First-principles data

| Formula | Case | Theory | Remark | Result |
|---|---|---|---|---|
| anatase TiO2 with 2 In for Ti and 1 Mo for Ti in 16 formula units | lowest arrangement found, stress-free, space group C2, the ideal anatase cell's axes a ≤ b, single domain at 0 K and fixed strain | r²SCAN+rVV10 with PBEsol's Born charges and ε∞ | this method missed its lab check; functionals disagree over twofold along one direction; functionals disagree on whether it's polar; the cell is polar, so this may be a frozen ferroelectric's response | average static permittivity ⟨ε<sub>s</sub>⟩ 49.8; static dielectric tensor component ε<sub>aa</sub> 62.2; ε<sub>b</sub>(0) 62.2; static dielectric constant along c 24.8 |
| Sr-Nb co-doped m-Hf<sub>0.5</sub>Zr<sub>0.5</sub>O<sub>2</sub> (P21/c), 6.25 cat% Sr and 12.5 cat% Nb | fully relaxed Hf<sub>13</sub>Zr<sub>13</sub>Nb<sub>4</sub>Sr<sub>2</sub>O<sub>64</sub> supercell, one special quasi-random structure | DFT-PBEsol | - | tr(ε^S)/3 (static, relative) 21.4; smallest eigenvalue of the static ε<sub>r</sub> tensor at zero strain change 17.0; intermediate principal value of the clamped static dielectric tensor 22.7; ε<sub>max</sub>^S (static, largest principal value) 24.5 |
| perovskite BaZrO3 with 1 Cd for Ba in 8 formula units | stress-free, space group Pm, pseudocubic axes a ≤ b ≤ c, single domain at 0 K and fixed strain | DFT (LDA) | the same calculation in r2SCAN+rVV10 missed its lab check; the cell is polar, so this may be a frozen ferroelectric's response | average static permittivity ⟨ε<sub>s</sub>⟩ 37.6; static dielectric tensor component ε<sub>aa</sub> 39.1; ε<sub>b</sub>(0) 38.3; static dielectric constant along c 35.4 |
| Ba-W co-doped m-ZrO<sub>2</sub> (P21/c), 3.12 cat% Ba and 3.12 cat% W | fully relaxed Zr<sub>30</sub>BaWO<sub>64</sub> supercell, one special quasi-random structure | DFT-PBEsol | - | tr(ε^S)/3 (static, relative) 22.2; smallest eigenvalue of the static ε<sub>r</sub> tensor at zero strain change 18.0; intermediate principal value of the clamped static dielectric tensor 23.3; ε<sub>max</sub>^S (static, largest principal value) 25.4 |
| polar o-HfO<sub>2</sub> co-doped on the cation sublattice with Mg (6.25%) and Mo (6.25%) | fully relaxed Hf<sub>28</sub>Mg<sub>2</sub>Mo<sub>2</sub>O<sub>64</sub> supercell, one special quasi-random structure | DFT (LDA) | - | tr(ε^S)/3 (static, relative) 22.7; ε<sub>a</sub> at fixed strain (static, long axis) 20.3; static dielectric tensor component ε<sub>22</sub> at constant strain 24.8; static k value along the polar c axis at fixed strain 23.0 |
| tetragonal (P42/nmc) ZrO2 with La on 3.12% of the cation sites and V on 3.12% of the cation sites | stress-free, one quasi-random Zr30LaVO64 cell | DFT (LDA) | the same calculation in r2SCAN+rVV10 missed its lab check | tr(ε^S)/3 (static, relative) 35.6; smallest eigenvalue of the static ε<sub>r</sub> tensor at zero strain change 25.7; intermediate principal value of the clamped static dielectric tensor 36.6; ε<sub>max</sub>^S (static, largest principal value) 44.5 |
| tetragonal (P42/nmc) Hf<sub>0.5</sub>Zr<sub>0.5</sub>O<sub>2</sub> doped with 12.5 at.% Ti (cation basis) | in-plane cell vectors of the polar phase's (001) plane scaled by -2% biaxial strain, own orientation of lowest energy, one special quasi-random Hf<sub>14</sub>Zr<sub>14</sub>Ti<sub>4</sub>O<sub>64</sub> cell | DFT (LDA) | the same calculation in r2SCAN+rVV10 missed its lab check; the tetragonal cell is distorted, and is tetragonal only on average | tr(ε^S)/3 (static, relative) 33.5; out-of-plane static permittivity at constant strain, with the four-fold axis perpendicular to the film 20.8; smallest eigenvalue of the static ε<sub>r</sub> tensor at zero strain change 20.6; intermediate principal value of the clamped static dielectric tensor 33.2; ε<sub>max</sub>^S (static, largest principal value) 46.7 |
| Ba-W co-doped m-Hf<sub>0.5</sub>Zr<sub>0.5</sub>O<sub>2</sub> (P21/c), 3.12 cat% Ba and 3.12 cat% W | fully relaxed Hf<sub>15</sub>Zr<sub>15</sub>BaWO<sub>64</sub> supercell, one special quasi-random structure | DFT-PBEsol | - | tr(ε^S)/3 (static, relative) 20.9; smallest eigenvalue of the static ε<sub>r</sub> tensor at zero strain change 17.0; intermediate principal value of the clamped static dielectric tensor 21.9; ε<sub>max</sub>^S (static, largest principal value) 23.9 |
| P21/c Hf<sub>0.25</sub>Zr<sub>0.75</sub>O<sub>2</sub> with 12.5% of the cations replaced by Sc, charge-balanced by O vacancies at 3.12% site concentration | fully relaxed Zr<sub>21</sub>Hf<sub>7</sub>Sc<sub>4</sub>O<sub>62</sub> supercell, one special quasi-random structure | r²SCAN+rVV10 | - | tr(ε^S)/3 (static, relative) 18.4; smallest eigenvalue of the static ε<sub>r</sub> tensor at zero strain change 15.7; intermediate principal value of the clamped static dielectric tensor 19.3; ε<sub>max</sub>^S (static, largest principal value) 20.1 |